Calculations on a Ga atom (bonded to 4 O at 1.83 to 1.89 Å) in amorphous InGaZnO4 (defect-free, quenched sample 3) with r2SCAN meta-GGA (remark: such values missed their lab check; a learned potential made the glass) yield a quadrupole coupling C_Q of ⁷¹Ga of 18.3 MHz and a field-gradient asymmetry η of 0.18.